crystal  system  method  remark  core-level O 1s binding-energy shift (relative to O bonded to Mo in gaseous MoO2Cl2) [eV]  final-state (screening) part of the O 1s shift (relative to O bonded to Mo in gaseous MoO2Cl2) [eV]
bare non-crystalline InGaZnO₄  O atom (bonded to Mo) of intact adsorbed MoO2Cl2, coverage 0.86 × 10¹⁴ cm⁻²  r2SCAN ΔSCF on r2SCAN+rVV10 geometries  not checked against measurements; one small patch, and a learned potential made the glass; partly dissociated, with a bond stretched by over 18%; at best metastable, as a reacted form is lower; less sure, as electrons probably drifted into a level that the hole pulls down  -1.13  -1.51